DFT results

the fourth transition state in the aqueous cleavage of the Si-N bond of Si(NH2)3-NHSi(OH)3 (a cluster model of silicon nitride) by water (helped by H3PO4), 3 further explicit waters, etchant at 1 mol/L, associative path; at this point: Si-O forms
functional: ωB97M-V/SMD//B3LYP-D4
Si(central)–N(leaving) Wiberg index: 0.79
IAO charge on the central Si atom: 1.77 e
IAO partial charge of the leaving nitrogen atom: -1.22 e
WBI(Si–O, forming): 0.05

amorphous In-Ga-Zn-O (In:Ga:Zn = 1:3:2), O atom (bonded to 2 In, 1 Ga and 1 Zn at 1.81 to 2.31 Å), defect-free, quenched sample 3
functional: r2SCAN with semicore states
remark: such values missed their lab check; a learned potential made the glass; the sign means little, as η is near 1
electric quadrupole coupling constant C_Q of the O-17 nucleus: 3.15 MHz

R3m phase of InGaZnO4 with zirconium impurities occupying 4% of the gallium lattice sites (4.9×10²⁰ per cm³), crystal with Ga and Zn in separate layers, periodic array of neutral dopants, at the undoped r2SCAN lattice, no spin-orbit coupling
functional: TASK on r2SCAN geometries
remark: the same calculation in HSE06 missed its lab check
calculated bandgap shift of the undoped host with the same number of added electrons and a uniform compensating background: -0.011 eV
absorption-edge upshift ΔE (undoped host + jellium, same electron concentration n): 0.714 eV
optical effective mass of the undoped host with the same number of electrons added in a jellium background: 0.367 m0
unscreened plasma frequency of the undoped host with the same number of electrons in a jellium background: 1.36 eV

Pca2₁ HfO2 with La on 12.5% and Mo on 6.25% of the cation sites, stress-free, one quasi-random Hf26La4Mo2O64 cell, uniform polarization reversal with oxygen crossing the cation planes, through Pbcm
functional: DFT-LDA
remark: the same calculation in r2SCAN+rVV10 missed its lab check; real films switch at far lower fields
ideal coercive field from the steepest point of the switching energy profile, forward: 18.1 MV/cm
intrinsic coercive field from the maximum slope of the switching path, backward: 21.0 MV/cm

H_i in a-In-Ga-Zn-O (In:Ga:Zn = 2:2:1), mean over samples, Fermi level at the conduction band minimum, against ½H2
functional: DFT (r2SCAN)
remark: a learned potential made the glass; not checked against measurements
formation energy of the energetically most favourable site, charge +1: -1.25 eV
E_form at the most stable site (q = -1, hydride only for q = -1): 0.72 eV

gaseous GeH2(OH2)⁺, doublet, cation of: aquadihydridogermanium
functional: ωB97X-D3(BJ)
Hirshfeld atomic charge of Ge: 0.56 e
Hirshfeld charge q per single-atom H ligand on the central Ge: 0.01 e
Hirshfeld charge on the aqua ligand: 0.42 e
Hirshfeld atomic spin population of germanium: 0.78
Hirshfeld spin population per terminal H on the central Ge: 0.09
Hirshfeld spin population on the aqua ligand: 0.05

fourth transition state in the aqueous cleavage of the Si-N bond of Si(NH2)3-N(SiH3)2 (a cluster model of silicon nitride) by two HF, 3 further explicit waters, etchant at 1 mol/L, its parts already together, associative path; at this point: 2 H transfers
functional: ωB97M-V/SMD//B3LYP-D4
Si(central)–N(leaving) Wiberg index: 0.41
IAO charge on the central Si atom: 1.79 e
IAO partial charge of the leaving nitrogen atom: -1.10 e

step in which adsorbed Ru(OH)F4 and adsorbed H react to give adsorbed RuF4 and adsorbed H2O on Ru(0001)
functional: harmonic transition-state theory on RPBE//rev-vdW-DF2
remark: the saddle is only one stage's, and another may be higher; DFT didn't follow the whole path
log10 of the forward rate constant in s⁻¹ at 200 °C, per site at unit coverages: 1.4
log10 of the forward rate constant in s⁻¹ at 300 °C, per site at unit coverages: 3.5
log10 of the forward rate constant in s⁻¹ at 400 °C, per site at unit coverages: 5.1
log₁₀(k_−1/s⁻¹), reverse step, per site with θ = 1 for each reacting adsorbate, T = 300 °C: 4.8